TaGaF5 (Immm)
functional: PET-MAD-S 1.6 (machine-learned potential)
remark: doubtful: it includes the strain energy of another functional's geometry
formation energy: -2.36 eV atom⁻¹

MoSnPt2S8 (C2/m)
functional: PET-OMat-S (machine-learned potential)
volume: 22.1 A^3/atom

rock-salt AgCl (Fm-3m), -3% biaxial strain in the (111) plane
functional: GFN1-xTB (tight binding)
strain energy E_s: 1.715 meV per atom
avg. in-plane stress (+ = tension): -0.410 GPa

hexagonal close-packed Ru
functional: SevenNet-0 (machine-learned potential)
remark: without LO-TO splitting
ω_max(Γ): 161 cm-1

CdI2-type SiS2
functional: PET-OMAD-S+D3(BJ) (machine-learned potential)
energy relative to the Ibam phase: -58.42 meV per atom

LuScGa2O6 (P-3m1)
functional: HSE06
theoretical E_gap: 4.54 eV

NbWS3Se (P3m1)
functional: PBE+D3(BJ)
volume: 18.6 A^3/atom

cubic BaF2 (Fm-3m)
functional: PBEsol
minimum optical phonon frequency ω_min at the Γ point (imaginary modes negative): 183.5 cm-1

ordered BeIr2Ga0.5Al0.5 (R-3m)
functional: LAK
density of states within about 0.2 eV of the Fermi energy: 0.219 states/eV per atom

YNbO4 (P-4m2)
functional: revTPSS
hole conductivity effective mass (directional harmonic mean): 1.332 mₑ

GeSc2Te4 (I-4m2)
functional: PBEsol
volume: 28.0 A^3/atom

ordered K0.5Li0.5TaO3 (R3), biaxially strained by +1.2% in the (0001) plane
functional: rev-vdW-DF2
hole conductivity effective mass (directional harmonic mean): 1.567 mₑ

SnPtS4 (C2/m)
functional: PBE+D3(BJ)
average electron effective mass: 0.41 mₑ

ordered GaSb0.5As0.5 (R3m)
functional: PBEsol
volume: 25.6 A^3/atom

purple plague (AuAl2) (Fm-3m)
functional: PBE
elastic stiffness c44: 51.51 GPa
ν (Hill average): 0.333
polycrystalline P-wave velocity: 4.622 km/s
speed of sound (shear waves, polycrystal): 2.311 km/s
Debye temperature Θ_D from the average sound velocity: 292.3 K
measured: Debye temperature 192 K (from 197Au recoil-free fraction, Mössbauer recoil-free fraction)

WReO6 (Pmma), +2% uniaxial strain parallel to [100]
functional: PET-OMAD-S (machine-learned potential)
strain energy E_s: 3.733 meV per atom
uniaxial stress (tension positive): 4.503 GPa

rock-salt YS
functional: PBEsol
remark: without LO-TO splitting
ω_max(Γ): 300 cm-1

WReSe3Te (P3m1)
functional: LDA
net magnetization: 0.00 μ_B/atom

TiMo2ReS8 (Imm2)
functional: PBE+D3(BJ)
volume: 17.3 A^3/atom

ordered Ba0.5Sr0.5ZrO3 (Amm2), ε = +2.4% along [001], all other strain components zero
functional: rigid-ion Morse (force field)
remark: doubtful
strain energy E_s: 7.726 meV per atom
uniaxial stress (tension positive): 6.897 GPa

Al2NP (R3m)
functional: r2SCAN
formation energy: -0.80 eV atom⁻¹

Al6PAs5 (P3m1)
functional: SevenNet-l3i5 (machine-learned potential)
minimum optical phonon frequency ω_min at the Γ point (imaginary modes negative): 43.45 cm-1

ZnIn5 (R32)
functional: r2SCAN
length of lattice vector a: 5.631 Å
cell length c: 16.22 Å
density: 7.152 g cm⁻³
⟨d_NN⟩: 3.234 Å
distance from indium to the closest atom in its first coordination shell: 3.217 Å
longest In bond length in the first coordination shell: 3.321 Å

MnFePtPd (P4mm)
functional: LDA
remark: not the ground state
theoretical E_gap: 0.00 eV

TiTa (R-3m)
functional: SCAN
remark: doubtful: it includes the strain energy of another functional's geometry
energy relative to the P-3m1 phase: -17.43 meV per atom

ordered In0.5Ga0.5S (P-6m2)
functional: LDA
remark: without LO-TO splitting
ω_max(Γ): 351 cm-1

brookite TiO2 (Pbca), +0.8% biaxial strain in the (010) plane
functional: PBE
length of lattice vector a: 5.207 Å
unit-cell parameter b: 9.171 Å
cell length c: 5.540 Å
density: 4.011 g cm⁻³
⟨d_NN⟩: 1.884 Å
distance from oxygen to the closest atom in its first coordination shell: 1.861 Å
measured: TiO2 (oP24, Pbca): a = 9.19 Å (on the paper's own axes); unstrained TiO2 (brookite, Pbca): density 4.13 g/cm³ (specific gravity)

fluorite-type SiO2
functional: HSE06@PBE
theoretical E_gap: 3.62 eV
measured: SiO2 (phase not stated): band gap 9.0 eV (indirect)

ordered MgS0.5Se0.5 (P-4m2), biaxially strained by +2.4% in the (001) plane
functional: PET-OMat-S (machine-learned potential)
volume: 25.3 A^3/atom

BAlSbAs (Cm)
functional: PBEsol
formation energy: 0.16 eV atom⁻¹

LiCuVO4 (Imma)
functional: PBE+U
formation energy: -1.96 eV atom⁻¹

Pt (Fm-3m), biaxially strained by -0.5% in the (001) plane
functional: PET-OMAD-S (machine-learned potential)
strain energy E_s: 0.285 meV per atom
avg. in-plane stress (+ = tension): -0.661 GPa